Simulation summary

formula & space group & method & result \\
\hline
YRh$_3$Ga$_2$ & P6/mmm, hexagonal & r²SCAN & Ga 4p orbital occupancy per atom 2.1; E$_F$-referenced center of mass of the occupied Ga 4p partial DOS -3.38 eV \\
Fr3Au4 & Cmcm & r²SCAN & Au 5d orbital occupancy per atom 9.8; E$_F$-referenced center of mass of the occupied Au 5d partial DOS -4.07 eV \\